DFT results

Within r2SCAN ΔSCF, Bi on Hf's site in monoclinic HfO2 [P21/c] (charge +1, atom: Hf with 7 O at 2.04 to 2.28 Å, 3.5 Å from the defect) (remark: such values missed their lab check, which had only other elements; the frozen core may make Hf's shifts 10 to 20% too large) is found to have a ΔE$_{B}$(Hf 4f) relative to the perfect crystal of 0.23 eV, an initial-state contribution to the Hf 4f core-level shift relative to the perfect crystal of 0.25 eV and a final-state relaxation contribution to the Hf 4f BE shift from the perfect-lattice value of -0.02 eV. A Hf atom (bonded to 7 O at 2.08 to 2.42 Å; 6.0 Å into the amorphous HfO2 from the interface) in a stack of bilayer model 2 of a-HfO$_{2}$ on top of a-SiO$_{2}$ was studied in HSE06 ΔSCF (remark: atoms' shifts narrowly missed their lab check; one small model of the interface; the frozen core made Hf's shifts 21% too large in test molecules), where its core-level shift (CLS) of Hf 4f from its mean binding energy at interior sites of the amorphous HfO$_{2}$ equals -0.08 eV.